First-principles data

r2SCAN meta-GGA run on B22P3SeS3 (P-3m1) finished: crystal density = 2.72 g cm⁻³, ΔE vs. competing phases = 11 meV/atom, atomisation energy per atom = 5.78 eV atom⁻¹
r2SCAN+rVV10 run on Cs2Te3 (Cmc21) finished: crystal density = 4.83 g cm⁻³, ΔE vs. competing phases = -15 meV/atom, atomisation energy per atom = 2.74 eV atom⁻¹
vdW-DF3-opt2 run on LiNdTe5Se (Pmmn) finished: crystal density = 6.18 g cm⁻³, ΔE vs. competing phases = 61 meV/atom, D(E_F) = 0.31 per eV per atom
DFT (PBEsol) run on BaAg4Cd (P6/mmm) finished: crystal density = 7.99 g cm⁻³, ΔE vs. competing phases = 81 meV/atom, D(E_F) = 0.42 per eV per atom